Al2NP (R3m), +1.6% [1-100] uniaxial strain / PET-OMat-S (machine-learned potential) (remark: without LO-TO splitting) / highest zone-center phonon: 631 cm⁻¹
MnFe2 (Fmmm), ε_biax = -1.5% in the (001) plane / DFT-PBE / volume: 11.1 Å³ per atom